First-principles data

1. Nb5S2 in I4/mmm: r2SCAN+rVV10 atomic volume 17 Å3/atom